## glassy SiO2 of low density, one H2 molecule, at one cell's lowest site, centred 3.14 Å from the nearest atom of the undisturbed glass, closest contact H to O 2.87 Å
PBE0-D3(BJ) on r²SCAN+rVV10 geometries results
remark: not checked against measurements; the glass is a bond-switching model
solution energy E_sol (gas-phase reference, negative = bound): -0.14 eV

## amorphous SiO2 with one added Rh atom, charge 0, mean over cells' lowest sites
HSE06 on r²SCAN geometries results
remark: not checked against measurements; a learned potential made the glass
solution energy referenced to the isolated Rh atom: -1.01 eV

## amorphous Ir45Ta55 with one added Ru atom, relaxed from the largest voids, mean over sites
DFT (r2SCAN) results
remark: not checked against measurements; a learned potential made the glass
incorporation energy with respect to bulk Ru: -0.02 eV
solution energy at the easiest hop's saddle against bulk Ru: 1.44 eV

## TaN (P-6m2), F trapped at a vacancy of N, F next to 6 Ta and 8 N, including the vacancy's formation, F taken from HF with release of H2, removed N referred to the pure element
DFT (r2SCAN) results
remark: not checked against measurements
solution energy E_sol excluding zero-point energy: 5.53 eV
zero-point-corrected energy of solution ΔE_sol: 5.47 eV